| Compound | Symmetry | Case | Method | Result |
|---|---|---|---|---|
| CrPt9Cu2 | P4/mmm | - | HISS | average DOS within approximately ±0.4 eV of the Fermi level 0.519 states/eV per atom; spin polarization near the Fermi level 7.24 %; maximum atom-resolved spin moment 3.250 μ_B |
| MnPd3Ni12 | P4/mmm | - | r2SCAN+rVV10 | average DOS within approximately ±0.4 eV of the Fermi level 0.994 states/eV per atom; spin polarization near the Fermi level -69.24 %; maximum atom-resolved spin moment 3.633 μ_B |
| IrCu11 | P-62m | +3% biaxial strain in the (11-20) plane | LDA | average DOS within approximately ±0.4 eV of the Fermi level 0.432 states/eV per atom |
| monoclinic AgAuW<sub>16</sub> | #12 | - | HSE06 | average DOS within approximately ±0.4 eV of the Fermi level 0.507 states/eV per atom |